| compound | space group | system | functional | result |
|---|---|---|---|---|
| (100)-oriented TaW surface | C2/m, No. 12 | 6.4 Å film | EAM (force field) | surface energy σ 2.66 J m⁻² |
| ordered InTe0.5Se0.5 | R3m, No. 160 | - | MACE-MPA-0+D3(BJ) (machine-learned potential) | V/N 32.6 A^3/atom |
| PtAl | P4/mmm | (101) surface, 12.8 Å film | PET-OMat-S (machine-learned potential) | surface energy σ 1.00 J m⁻² |
| ordered Si0.5Sn0.5 | I-4m2, No. 119 | - | DFT-PBE | DOS near E_F (about ±0.4 eV) 0.119 states/eV per atom |